Relaxed structures from a DFT study of the etch step (*O)3SiF + H2O(g) → (*O)2SiF(OH) + *OH (H2O breaking the Si-O back bond; biaxially strained by +2%) on α-cristobalite SiO2(101) with 4.9 single silanols per nm²

They can include metastable forms, forms that only their symmetry keeps from distorting, and reference structures, such as a clean host or a free molecule. Many lattices were held, and may come from another functional. Learned potentials proposed many of the starting structures, and made any amorphous part.

A slab (1 F, 15 H, 63 O and 32 Si atoms), relaxed in r2SCAN+rVV10 with the first 40 atoms held:
111
Lattice="13.1138 0 0 -2.0934 12.9457 0 0 0 20" pbc="T T F"
H 7.222 2.87 6
H 3.42 6.106 6
H -0.382 9.343 6
H 8.93 12.579 6
H 1.764 0.187 6.474
H 11.076 3.424 6.474
H 7.275 6.66 6.474
H 3.473 9.897 6.474
O 5.978 1.124 7.332
O 2.176 4.361 7.332
O 11.488 7.597 7.332
O 7.686 10.833 7.332
Si 6.721 2.593 7.355
Si 2.919 5.829 7.355
Si -0.883 9.066 7.355
Si 8.429 12.302 7.355
Si 2.299 0.3 7.843
O 9.452 0.528 7.774
Si 11.611 3.537 7.843
O 5.65 3.765 7.774
Si 7.809 6.773 7.843
O 1.848 7.001 7.774
Si 4.007 10.01 7.843
O 11.16 10.237 7.774
O 0 2.872 7.898
O 9.312 6.109 7.898
O 5.51 9.345 7.898
O 1.708 12.581 7.898
Si 5.336 0.017 8.345
O 2.431 1.876 8.29
Si 1.535 3.254 8.345
O 11.743 5.113 8.29
Si 10.847 6.49 8.345
O 7.941 8.349 8.29
Si 7.045 9.726 8.345
O 4.139 11.586 8.29
O 7.962 2.629 8.414
O 4.16 5.865 8.414
O 0.358 9.102 8.414
O 9.67 12.338 8.414
Si 9.29 1.772 8.813
O 10.597 2.731 8.816
Si 5.485 5.005 8.818
O 6.794 5.965 8.817
Si 1.68 8.242 8.817
O 2.993 9.2 8.819
Si 10.992 11.477 8.813
O -0.808 12.433 8.819
O 5.365 0.61 9.845
O 1.573 3.879 9.828
O 10.893 7.123 9.823
O 7.055 10.333 9.84
O 9.134 1.218 10.321
O 5.318 4.438 10.322
O 1.482 7.69 10.321
O 10.774 10.913 10.308
O 9.405 5.489 11.231
Si 4.76 0.384 11.323
O 0.161 2.207 11.267
Si 0.961 3.616 11.295
Si 10.256 6.868 11.279
O 5.611 8.733 11.35
Si 6.466 10.106 11.326
O 1.82 11.949 11.341
O 3.804 1.631 11.688
O -0.032 4.832 11.674
O 9.291 8.103 11.653
O 5.522 11.362 11.71
Si 9.619 1.483 11.843
Si 11.275 11.122 11.83
Si 5.781 4.687 11.855
Si 1.953 7.893 11.855
O -0.345 10.537 11.987
O 11.106 0.919 12.098
O 7.28 4.14 12.102
O 3.448 7.331 12.052
O 9.647 3.054 12.201
O 5.803 6.257 12.211
O -1.779 12.689 12.217
Si 8.841 4.446 12.343
O 1.979 9.455 12.276
O 5.975 0.354 12.394
Si 12.675 1.164 12.363
O 2.166 3.6 12.373
O 11.45 6.805 12.365
Si 4.992 7.645 12.391
O 7.687 10.069 12.381
Si 1.191 10.861 12.364
Si 5.275 12.569 12.748
O 8.58 0.681 12.788
Si 3.524 2.812 12.763
O 4.763 3.853 12.798
Si -0.308 6.011 12.75
O 0.932 7.051 12.789
Si 9.034 9.258 12.762
O 10.272 10.303 12.798
O 9.075 5.096 13.821
O 1.353 11.528 13.841
O -0.208 1.782 13.852
O 5.083 8.196 13.911
H 0.689 1.714 14.203
O 3.206 2.179 14.227
H 9.964 5.005 14.186
O -0.629 5.38 14.215
O 8.774 8.59 14.218
F 5.142 11.982 14.205
H 9.027 7.669 14.337
H 5.947 8.419 14.272
H 3.733 1.426 14.512
H -0.135 4.602 14.49
H 1.367 10.94 14.6

A slab (1 F, 15 H, 63 O and 32 Si atoms), relaxed in r2SCAN+rVV10 with the first 40 atoms held:
111
Lattice="13.1138 0 0 -2.0934 12.9457 0 0 0 22.5" pbc="T T F"
H 7.222 2.87 6
H 3.42 6.106 6
H -0.382 9.343 6
H 8.93 12.579 6
H 1.764 0.187 6.474
H 11.076 3.424 6.474
H 7.275 6.66 6.474
H 3.473 9.897 6.474
O 5.978 1.124 7.332
O 2.176 4.361 7.332
O 11.488 7.597 7.332
O 7.686 10.833 7.332
Si 6.721 2.593 7.355
Si 2.919 5.829 7.355
Si -0.883 9.066 7.355
Si 8.429 12.302 7.355
Si 2.299 0.3 7.843
O 9.452 0.528 7.774
Si 11.611 3.537 7.843
O 5.65 3.765 7.774
Si 7.809 6.773 7.843
O 1.848 7.001 7.774
Si 4.007 10.01 7.843
O 11.16 10.237 7.774
O 0 2.872 7.898
O 9.312 6.109 7.898
O 5.51 9.345 7.898
O 1.708 12.581 7.898
Si 5.336 0.017 8.345
O 2.431 1.876 8.29
Si 1.535 3.254 8.345
O 11.743 5.113 8.29
Si 10.847 6.49 8.345
O 7.941 8.349 8.29
Si 7.045 9.726 8.345
O 4.139 11.586 8.29
O 7.962 2.629 8.414
O 4.16 5.865 8.414
O 0.358 9.102 8.414
O 9.67 12.338 8.414
Si 9.289 1.771 8.813
O 10.597 2.731 8.816
Si 5.485 5.005 8.817
O 6.794 5.966 8.817
Si 1.681 8.242 8.816
O 2.993 9.2 8.82
Si 10.992 11.477 8.813
O -0.808 12.433 8.819
O 5.368 0.611 9.844
O 1.574 3.879 9.828
O 10.895 7.123 9.823
O 7.055 10.334 9.84
O 9.134 1.216 10.321
O 5.316 4.436 10.32
O 1.481 7.689 10.32
O 10.775 10.912 10.309
O 9.412 5.487 11.231
Si 4.765 0.381 11.323
O 0.166 2.206 11.27
Si 0.965 3.616 11.296
Si 10.26 6.867 11.279
O 5.618 8.729 11.348
Si 6.472 10.103 11.328
O 1.824 11.947 11.336
O 3.807 1.627 11.688
O -0.027 4.831 11.678
O 9.296 8.101 11.656
O 5.525 11.356 11.718
Si 9.622 1.48 11.842
Si 11.279 11.121 11.83
Si 5.784 4.683 11.851
Si 1.957 7.892 11.853
O 3.453 7.329 12.043
O -0.34 10.536 11.986
O 11.109 0.916 12.094
O 7.285 4.137 12.094
O 9.651 3.051 12.202
O 5.807 6.254 12.211
O -1.775 12.688 12.217
Si 8.845 4.443 12.341
O 1.984 9.454 12.272
O 5.979 0.349 12.394
Si 12.677 1.161 12.363
O 2.173 3.6 12.37
O 11.456 6.805 12.364
Si 4.997 7.641 12.387
O 7.694 10.066 12.381
Si 1.196 10.859 12.36
O 8.585 0.677 12.788
Si 3.529 2.809 12.761
O 4.768 3.849 12.797
Si -0.303 6.012 12.753
O 0.938 7.052 12.79
Si 9.041 9.256 12.764
O 10.278 10.302 12.8
Si 5.279 12.565 12.753
O 9.073 5.093 13.82
O 1.363 11.529 13.835
O -0.206 1.777 13.853
O 5.084 8.193 13.906
H 0.691 1.712 14.203
O 3.21 2.176 14.226
H 9.96 4.998 14.19
O -0.624 5.382 14.218
O 8.781 8.59 14.221
F 5.146 11.985 14.213
H 9.033 7.668 14.339
H 5.948 8.411 14.272
H 3.731 1.417 14.507
H -0.134 4.601 14.49
H 1.375 10.943 14.596

A slab (1 F, 17 H, 64 O and 32 Si atoms), relaxed in r2SCAN+rVV10 with the first 40 atoms held:
114
Lattice="13.1138 0 0 -2.0934 12.9457 0 0 0 22.5" pbc="T T F"
H 7.222 2.87 6
H 3.42 6.106 6
H -0.382 9.343 6
H 8.93 12.579 6
H 1.764 0.187 6.474
H 11.076 3.424 6.474
H 7.275 6.66 6.474
H 3.473 9.897 6.474
O 5.978 1.124 7.332
O 2.176 4.361 7.332
O 11.488 7.597 7.332
O 7.686 10.833 7.332
Si 6.721 2.593 7.355
Si 2.919 5.829 7.355
Si -0.883 9.066 7.355
Si 8.429 12.302 7.355
Si 2.299 0.3 7.843
O 9.452 0.528 7.774
Si 11.611 3.537 7.843
O 5.65 3.765 7.774
Si 7.809 6.773 7.843
O 1.848 7.001 7.774
Si 4.007 10.01 7.843
O 11.16 10.237 7.774
O 0 2.872 7.898
O 9.312 6.109 7.898
O 5.51 9.345 7.898
O 1.708 12.581 7.898
Si 5.336 0.017 8.345
O 2.431 1.876 8.29
Si 1.535 3.254 8.345
O 11.743 5.113 8.29
Si 10.847 6.49 8.345
O 7.941 8.349 8.29
Si 7.045 9.726 8.345
O 4.139 11.586 8.29
O 7.962 2.629 8.414
O 4.16 5.865 8.414
O 0.358 9.102 8.414
O 9.67 12.338 8.414
Si 9.287 1.769 8.813
O 10.598 2.728 8.817
Si 5.485 5.005 8.818
O 6.794 5.965 8.818
Si 1.681 8.243 8.814
O 2.992 9.202 8.819
Si 10.991 11.477 8.806
O -0.81 12.435 8.819
O 5.383 0.622 9.841
O 1.57 3.855 9.84
O 10.874 7.119 9.83
O 7.075 10.349 9.83
O 9.115 1.2 10.312
O 5.309 4.444 10.323
O 1.495 7.694 10.321
O 10.783 10.881 10.288
Si 4.826 0.366 11.332
Si 1.023 3.609 11.337
O 9.52 5.438 11.301
Si 10.314 6.846 11.321
O 5.693 8.691 11.321
Si 6.536 10.074 11.324
O 1.918 11.913 11.336
O 0.232 2.201 11.386
O 3.849 1.584 11.735
O 0.044 4.826 11.735
Si 9.66 1.424 11.82
Si 5.845 4.645 11.839
Si 2.036 7.88 11.833
O 9.326 8.042 11.761
Si -1.758 11.08 11.782
O 5.558 11.289 11.757
O -0.26 10.485 11.883
O 11.153 0.834 11.969
O 7.346 4.078 11.989
O 3.535 7.308 11.972
O 9.712 2.987 12.205
O 5.873 6.207 12.247
O -1.689 12.647 12.162
O 2.079 9.437 12.278
Si 1.253 10.826 12.329
O 6.052 0.331 12.385
Si 12.694 1.077 12.355
O 2.264 3.608 12.373
Si 8.89 4.371 12.352
O 11.557 6.821 12.352
Si 5.077 7.602 12.357
O 7.771 10.036 12.351
O 8.648 0.621 12.79
Si 3.598 2.793 12.784
O 4.863 3.798 12.807
Si -0.217 6.036 12.78
O 1.05 7.044 12.806
Si 9.122 9.271 12.803
O 10.4 10.26 12.786
Si 5.337 12.526 12.766
O 1.337 11.497 13.811
O 12.776 1.533 13.921
O 8.975 4.952 13.864
O 5.285 8.118 13.886
H 5.021 9.012 14.119
F 5.153 11.934 14.22
H 0.55 1.629 14.284
O 3.266 2.203 14.264
H 9.847 5.056 14.259
O -0.533 5.475 14.271
O 9.005 8.785 14.344
H 3.835 1.504 14.6
H 8.244 8.244 14.578
H 1.061 10.967 14.563
H 0.152 4.983 14.73
O 8.689 12.103 14.801
H 9.375 12.781 14.828
H 9.119 11.296 15.105

A slab (1 F, 17 H, 64 O and 32 Si atoms), relaxed in r2SCAN+rVV10 with the first 40 atoms held:
114
Lattice="13.1138 0 0 -2.0934 12.9457 0 0 0 22.5" pbc="T T F"
H 7.222 2.87 6
H 3.42 6.106 6
H -0.382 9.343 6
H 8.93 12.579 6
H 1.764 0.187 6.474
H 11.076 3.424 6.474
H 7.275 6.66 6.474
H 3.473 9.897 6.474
O 5.978 1.124 7.332
O 2.176 4.361 7.332
O 11.488 7.597 7.332
O 7.686 10.833 7.332
Si 6.721 2.593 7.355
Si 2.919 5.829 7.355
Si -0.883 9.066 7.355
Si 8.429 12.302 7.355
Si 2.299 0.3 7.843
O 9.452 0.528 7.774
Si 11.611 3.537 7.843
O 5.65 3.765 7.774
Si 7.809 6.773 7.843
O 1.848 7.001 7.774
Si 4.007 10.01 7.843
O 11.16 10.237 7.774
O 0 2.872 7.898
O 9.312 6.109 7.898
O 5.51 9.345 7.898
O 1.708 12.581 7.898
Si 5.336 0.017 8.345
O 2.431 1.876 8.29
Si 1.535 3.254 8.345
O 11.743 5.113 8.29
Si 10.847 6.49 8.345
O 7.941 8.349 8.29
Si 7.045 9.726 8.345
O 4.139 11.586 8.29
O 7.962 2.629 8.414
O 4.16 5.865 8.414
O 0.358 9.102 8.414
O 9.67 12.338 8.414
Si 9.291 1.772 8.809
O 10.597 2.734 8.812
Si 5.483 5.005 8.819
O 6.792 5.966 8.816
Si 1.675 8.238 8.813
O 2.991 9.195 8.822
Si 10.989 11.478 8.812
O -0.806 12.428 8.818
O 1.609 3.915 9.808
O 10.919 7.144 9.812
O 5.377 0.555 9.876
O 7.05 10.307 9.858
O 9.165 1.213 10.315
O 5.313 4.437 10.323
O 1.436 7.654 10.298
O 10.735 10.943 10.312
O 0.248 2.196 11.207
O 9.329 5.637 11.226
Si 4.729 0.266 11.328
Si 1.019 3.616 11.273
Si 10.29 6.934 11.278
O 5.626 8.65 11.333
Si 6.49 10.023 11.345
O 1.774 11.84 11.267
O 3.8 1.529 11.709
O -0.012 4.785 11.676
O 9.41 8.221 11.659
Si 9.709 1.606 11.782
Si 1.933 7.828 11.823
Si 11.258 11.16 11.823
O 5.555 11.273 11.792
Si 5.812 4.622 11.854
O 3.442 7.277 11.948
O -0.4 10.483 11.937
O 9.812 3.206 11.981
O 7.327 4.098 12.036
O 11.171 0.988 12.086
O -1.711 12.723 12.203
Si 12.748 1.199 12.332
O 2.241 3.595 12.331
Si 8.873 4.49 12.276
O 5.789 6.179 12.285
O 1.932 9.384 12.254
Si 1.128 10.781 12.323
O 11.481 6.769 12.353
Si 4.976 7.567 12.362
O 7.673 9.973 12.431
O 5.856 0.112 12.5
Si 3.552 2.747 12.75
O 8.605 0.97 12.777
O 4.834 3.73 12.79
Si -0.297 5.956 12.756
O 0.959 6.978 12.794
Si 9.095 9.306 12.816
O 10.235 10.448 12.842
Si 4.781 11.929 13.028
F 3.869 10.717 13.625
H 8.818 0.836 13.706
O -0.122 1.856 13.806
O 9.052 5.014 13.805
O 1.175 11.42 13.824
O 5.108 8.1 13.892
H 9.953 5.152 14.122
H 4.587 8.885 14.091
H 0.775 1.781 14.16
O 3.185 2.137 14.217
O -0.618 5.305 14.21
O 9.056 8.66 14.296
H -0.274 4.421 14.381
H 8.467 7.916 14.447
H 1.919 11.119 14.353
O 5.581 12.319 14.396
H 3.598 1.302 14.455
H 5.507 11.67 15.101

A slab (1 F, 17 H, 64 O and 32 Si atoms), relaxed in r2SCAN+rVV10 with the first 40 atoms held:
114
Lattice="13.1138 0 0 -2.0934 12.9457 0 0 0 22.5" pbc="T T F"
H 7.222 2.87 6
H 3.42 6.106 6
H -0.382 9.343 6
H 8.93 12.579 6
H 1.764 0.187 6.474
H 11.076 3.424 6.474
H 7.275 6.66 6.474
H 3.473 9.897 6.474
O 5.978 1.124 7.332
O 2.176 4.361 7.332
O 11.488 7.597 7.332
O 7.686 10.833 7.332
Si 6.721 2.593 7.355
Si 2.919 5.829 7.355
Si -0.883 9.066 7.355
Si 8.429 12.302 7.355
Si 2.299 0.3 7.843
O 9.452 0.528 7.774
Si 11.611 3.537 7.843
O 5.65 3.765 7.774
Si 7.809 6.773 7.843
O 1.848 7.001 7.774
Si 4.007 10.01 7.843
O 11.16 10.237 7.774
O 0 2.872 7.898
O 9.312 6.109 7.898
O 5.51 9.345 7.898
O 1.708 12.581 7.898
Si 5.336 0.017 8.345
O 2.431 1.876 8.29
Si 1.535 3.254 8.345
O 11.743 5.113 8.29
Si 10.847 6.49 8.345
O 7.941 8.349 8.29
Si 7.045 9.726 8.345
O 4.139 11.586 8.29
O 7.962 2.629 8.414
O 4.16 5.865 8.414
O 0.358 9.102 8.414
O 9.67 12.338 8.414
Si 9.29 1.772 8.809
O 10.597 2.732 8.816
Si 5.485 5.006 8.819
O 6.793 5.966 8.817
Si 1.679 8.242 8.815
O 2.995 9.197 8.82
Si 10.993 11.477 8.817
O -0.809 12.435 8.818
O 5.377 0.613 9.843
O 1.578 3.883 9.826
O 10.893 7.121 9.824
O 7.047 10.329 9.844
O 9.133 1.211 10.315
O 5.315 4.449 10.328
O 1.472 7.674 10.311
O 10.786 10.921 10.317
O 9.396 5.499 11.236
Si 4.756 0.359 11.311
O 0.165 2.207 11.257
Si 0.968 3.613 11.293
Si 10.259 6.87 11.282
Si 6.474 10.094 11.334
O 1.83 11.921 11.302
O 5.625 8.714 11.362
O 3.795 1.603 11.678
O -0.026 4.826 11.676
O 9.304 8.113 11.658
O 5.519 11.338 11.738
Si 9.626 1.488 11.83
Si 1.944 7.888 11.843
Si 11.293 11.132 11.841
Si 5.776 4.67 11.865
O 3.442 7.317 12.031
O -0.327 10.559 12.003
O 11.109 0.922 12.087
O 7.28 4.134 12.102
O 9.652 3.059 12.183
O 1.999 9.448 12.244
O -1.775 12.7 12.23
Si 8.841 4.445 12.343
O 5.793 6.238 12.255
O 5.969 0.333 12.392
Si 12.677 1.172 12.36
O 2.177 3.589 12.367
O 11.453 6.798 12.367
Si 4.979 7.625 12.38
O 7.695 10.069 12.385
Si 1.215 10.86 12.381
Si 5.281 12.577 12.736
O 8.583 0.686 12.773
Si 3.522 2.778 12.76
O 4.763 3.82 12.799
Si -0.305 6.004 12.754
O 0.932 7.048 12.788
Si 9.049 9.266 12.767
O 10.283 10.311 12.803
O -0.217 1.813 13.842
O 9.075 5.076 13.827
O 5.042 8.207 13.906
O 1.4 11.471 13.86
H 0.665 1.713 14.221
O 3.209 2.127 14.216
H 9.966 4.989 14.19
O -0.621 5.361 14.214
O 8.764 8.603 14.22
F 5.173 12.023 14.221
H 5.913 8.302 14.309
H 3.601 1.27 14.416
H -0.189 4.533 14.441
H 9.139 7.735 14.399
H 2.026 10.965 14.445
H 3.656 9.398 14.814
O 3.265 10.167 15.259
H 3.981 10.814 15.252

A slab (1 F, 17 H, 64 O and 32 Si atoms), relaxed in r2SCAN+rVV10 with the first 40 atoms held:
114
Lattice="13.1138 0 0 -2.0934 12.9457 0 0 0 22.5" pbc="T T F"
H 7.222 2.87 6
H 3.42 6.106 6
H -0.382 9.343 6
H 8.93 12.579 6
H 1.764 0.187 6.474
H 11.076 3.424 6.474
H 7.275 6.66 6.474
H 3.473 9.897 6.474
O 5.978 1.124 7.332
O 2.176 4.361 7.332
O 11.488 7.597 7.332
O 7.686 10.833 7.332
Si 6.721 2.593 7.355
Si 2.919 5.829 7.355
Si -0.883 9.066 7.355
Si 8.429 12.302 7.355
Si 2.299 0.3 7.843
O 9.452 0.528 7.774
Si 11.611 3.537 7.843
O 5.65 3.765 7.774
Si 7.809 6.773 7.843
O 1.848 7.001 7.774
Si 4.007 10.01 7.843
O 11.16 10.237 7.774
O 0 2.872 7.898
O 9.312 6.109 7.898
O 5.51 9.345 7.898
O 1.708 12.581 7.898
Si 5.336 0.017 8.345
O 2.431 1.876 8.29
Si 1.535 3.254 8.345
O 11.743 5.113 8.29
Si 10.847 6.49 8.345
O 7.941 8.349 8.29
Si 7.045 9.726 8.345
O 4.139 11.586 8.29
O 7.962 2.629 8.414
O 4.16 5.865 8.414
O 0.358 9.102 8.414
O 9.67 12.338 8.414
Si 9.291 1.772 8.814
O 10.597 2.732 8.816
Si 5.485 5.005 8.819
O 6.793 5.966 8.815
Si 1.681 8.24 8.814
O 2.991 9.203 8.82
Si 10.991 11.477 8.812
O -0.807 12.43 8.821
O 1.579 3.9 9.816
O 10.906 7.13 9.819
O 7.056 10.341 9.838
O 5.334 0.598 9.852
O 9.154 1.22 10.328
O 5.325 4.436 10.322
O 1.486 7.664 10.309
O 10.765 10.911 10.306
O 9.442 5.483 11.224
O 0.24 2.193 11.266
Si 0.998 3.626 11.292
Si 10.283 6.866 11.279
Si 6.492 10.106 11.333
Si 4.786 0.42 11.36
O 5.632 8.738 11.352
O 1.871 11.972 11.478
O 3.835 1.659 11.739
O -0.029 4.813 11.676
O 9.312 8.094 11.661
O 5.551 11.358 11.746
Si 9.675 1.488 11.84
Si 5.811 4.687 11.849
Si 1.98 7.863 11.835
Si 11.293 11.111 11.818
O -0.326 10.509 11.937
O 3.48 7.309 12.018
O 11.168 0.937 12.079
O 7.313 4.133 12.073
O 9.684 3.056 12.207
O 5.854 6.263 12.192
O 2.007 9.43 12.232
O -1.738 12.672 12.216
O 2.214 3.657 12.347
Si 8.869 4.444 12.335
O 6.055 0.413 12.366
Si 12.739 1.161 12.362
O 11.482 6.809 12.361
Si 5.018 7.633 12.378
O 7.723 10.069 12.374
Si 1.195 10.813 12.372
Si -0.285 6 12.749
Si 5.327 12.597 12.744
O 8.663 0.667 12.801
Si 3.544 2.854 12.812
O 4.805 3.876 12.818
O 0.966 7.03 12.784
Si 9.063 9.251 12.766
O 10.307 10.291 12.804
O -0.136 1.775 13.849
O 9.085 5.102 13.812
O 5.088 8.175 13.902
O 1.271 11.34 13.923
H 0.775 1.762 14.178
H 9.969 5.007 14.191
O -0.609 5.378 14.217
O 8.804 8.588 14.224
F 5.135 12.06 14.223
O 3.177 2.283 14.268
H 9.028 7.658 14.332
H 5.949 8.359 14.29
H -0.113 4.603 14.496
H 0.922 10.747 14.596
H 3.798 1.655 14.721
H 2.239 12.575 14.843
H 5.621 0.324 15.313
O 4.661 0.386 15.362

A slab (1 F, 17 H, 64 O and 32 Si atoms), relaxed in r2SCAN+rVV10 with the first 40 atoms held:
114
Lattice="13.1138 0 0 -2.0934 12.9457 0 0 0 22.5" pbc="T T F"
H 7.222 2.87 6
H 3.42 6.106 6
H -0.382 9.343 6
H 8.93 12.579 6
H 1.764 0.187 6.474
H 11.076 3.424 6.474
H 7.275 6.66 6.474
H 3.473 9.897 6.474
O 5.978 1.124 7.332
O 2.176 4.361 7.332
O 11.488 7.597 7.332
O 7.686 10.833 7.332
Si 6.721 2.593 7.355
Si 2.919 5.829 7.355
Si -0.883 9.066 7.355
Si 8.429 12.302 7.355
Si 2.299 0.3 7.843
O 9.452 0.528 7.774
Si 11.611 3.537 7.843
O 5.65 3.765 7.774
Si 7.809 6.773 7.843
O 1.848 7.001 7.774
Si 4.007 10.01 7.843
O 11.16 10.237 7.774
O 0 2.872 7.898
O 9.312 6.109 7.898
O 5.51 9.345 7.898
O 1.708 12.581 7.898
Si 5.336 0.017 8.345
O 2.431 1.876 8.29
Si 1.535 3.254 8.345
O 11.743 5.113 8.29
Si 10.847 6.49 8.345
O 7.941 8.349 8.29
Si 7.045 9.726 8.345
O 4.139 11.586 8.29
O 7.962 2.629 8.414
O 4.16 5.865 8.414
O 0.358 9.102 8.414
O 9.67 12.338 8.414
Si 9.291 1.772 8.814
O 10.597 2.733 8.816
Si 5.485 5.005 8.82
O 6.793 5.966 8.816
Si 1.68 8.24 8.813
O 2.99 9.203 8.82
Si 10.991 11.477 8.811
O -0.806 12.43 8.821
O 1.577 3.9 9.816
O 10.905 7.13 9.819
O 7.056 10.342 9.838
O 5.336 0.6 9.85
O 9.155 1.219 10.327
O 5.325 4.436 10.323
O 1.488 7.664 10.309
O 10.762 10.909 10.304
O 9.448 5.479 11.227
O 0.244 2.192 11.27
Si 1 3.625 11.295
Si 10.286 6.864 11.28
Si 6.496 10.103 11.334
Si 4.79 0.418 11.359
O 5.644 8.731 11.355
O 1.881 11.967 11.475
O 3.835 1.653 11.74
O -0.026 4.812 11.684
O 9.314 8.09 11.665
Si 9.679 1.483 11.838
Si 5.815 4.681 11.849
Si 1.986 7.861 11.833
Si 11.296 11.108 11.814
O 5.551 11.351 11.751
O -0.322 10.505 11.923
O 3.487 7.309 12.014
O 11.172 0.93 12.075
O 7.318 4.127 12.068
O 9.689 3.051 12.207
O 5.858 6.256 12.197
O 2.012 9.429 12.231
O -1.733 12.668 12.213
O 2.22 3.656 12.345
Si 8.873 4.438 12.335
O 6.06 0.413 12.364
Si 12.742 1.156 12.363
O 11.488 6.81 12.36
Si 5.025 7.628 12.38
O 7.731 10.072 12.372
Si 1.198 10.81 12.365
Si 5.33 12.595 12.744
O 8.668 0.661 12.8
Si 3.547 2.85 12.811
O 4.811 3.867 12.818
Si -0.28 6.003 12.753
O 0.974 7.029 12.785
Si 9.068 9.251 12.767
O 10.316 10.286 12.803
O 9.086 5.093 13.814
O -0.137 1.761 13.853
O 5.091 8.17 13.903
O 1.261 11.338 13.917
H 0.774 1.754 14.181
H 9.967 4.99 14.197
O -0.607 5.394 14.225
O 8.801 8.593 14.226
F 5.134 12.061 14.225
O 3.179 2.279 14.268
H 9.047 7.67 14.347
H 5.951 8.347 14.297
H -0.078 4.653 14.537
H 0.893 10.752 14.585
H 3.797 1.649 14.721
H 2.229 12.566 14.852
H 5.615 0.308 15.317
O 4.656 0.378 15.365

A slab (1 F, 17 H, 64 O and 32 Si atoms), relaxed in r2SCAN+rVV10 with the first 40 atoms held:
114
Lattice="13.1138 0 0 -2.0934 12.9457 0 0 0 22.5" pbc="T T F"
H 7.222 2.87 6
H 3.42 6.106 6
H -0.382 9.343 6
H 8.93 12.579 6
H 1.764 0.187 6.474
H 11.076 3.424 6.474
H 7.275 6.66 6.474
H 3.473 9.897 6.474
O 5.978 1.124 7.332
O 2.176 4.361 7.332
O 11.488 7.597 7.332
O 7.686 10.833 7.332
Si 6.721 2.593 7.355
Si 2.919 5.829 7.355
Si -0.883 9.066 7.355
Si 8.429 12.302 7.355
Si 2.299 0.3 7.843
O 9.452 0.528 7.774
Si 11.611 3.537 7.843
O 5.65 3.765 7.774
Si 7.809 6.773 7.843
O 1.848 7.001 7.774
Si 4.007 10.01 7.843
O 11.16 10.237 7.774
O 0 2.872 7.898
O 9.312 6.109 7.898
O 5.51 9.345 7.898
O 1.708 12.581 7.898
Si 5.336 0.017 8.345
O 2.431 1.876 8.29
Si 1.535 3.254 8.345
O 11.743 5.113 8.29
Si 10.847 6.49 8.345
O 7.941 8.349 8.29
Si 7.045 9.726 8.345
O 4.139 11.586 8.29
O 7.962 2.629 8.414
O 4.16 5.865 8.414
O 0.358 9.102 8.414
O 9.67 12.338 8.414
Si 9.287 1.77 8.813
O 10.598 2.728 8.816
Si 5.484 5.005 8.818
O 6.794 5.965 8.818
Si 1.682 8.243 8.814
O 2.993 9.202 8.819
Si 10.991 11.477 8.806
O -0.81 12.435 8.819
O 5.383 0.62 9.841
O 1.569 3.859 9.838
O 10.872 7.12 9.829
O 7.076 10.346 9.831
O 9.119 1.203 10.315
O 5.307 4.444 10.323
O 1.496 7.694 10.321
O 10.782 10.882 10.288
Si 4.818 0.371 11.331
Si 1.012 3.616 11.332
O 9.5 5.452 11.3
Si 10.302 6.857 11.318
O 5.676 8.705 11.326
Si 6.529 10.083 11.324
O 1.903 11.923 11.336
O 0.22 2.208 11.373
O 3.845 1.596 11.725
O 0.033 4.833 11.727
O 9.319 8.059 11.749
O 5.557 11.308 11.742
Si 9.654 1.436 11.825
Si 5.835 4.652 11.841
Si 2.027 7.884 11.836
Si -1.767 11.087 11.784
O -0.27 10.491 11.892
O 11.146 0.848 11.991
O 7.334 4.083 12.001
O 3.526 7.314 11.985
O 9.704 3.001 12.202
O 5.865 6.215 12.24
O -1.698 12.655 12.158
O 2.07 9.443 12.276
Si 1.244 10.833 12.331
O 6.04 0.334 12.39
Si 12.692 1.088 12.355
O 2.249 3.612 12.372
Si 8.879 4.384 12.354
O 11.544 6.828 12.352
Si 5.07 7.61 12.362
O 7.757 10.043 12.359
O 8.636 0.636 12.792
Si 3.586 2.799 12.78
O 4.846 3.811 12.808
Si -0.231 6.04 12.776
O 1.036 7.05 12.805
Si 9.112 9.278 12.803
O 10.386 10.272 12.787
Si 5.33 12.534 12.762
O 1.336 11.503 13.813
O 12.802 1.554 13.916
O 8.97 4.967 13.864
O 5.288 8.117 13.891
H 5.053 9.019 14.128
F 5.155 11.928 14.211
H 0.584 1.637 14.266
O 3.25 2.199 14.255
H 9.843 5.077 14.257
O -0.549 5.472 14.264
O 9.002 8.777 14.339
H 3.808 1.487 14.583
H 8.253 8.219 14.571
H 1.093 10.963 14.568
H 0.115 4.93 14.698
O 8.736 12.14 14.82
H 9.418 12.823 14.818
H 9.179 11.343 15.13
